Computed values

formula  symmetry  theory  interband ε_2 at 3 eV  interband ε_2 at 5 eV
Sr4 Y1 Zn5  P4/mmm  DFT-r2SCAN  5.8  4.7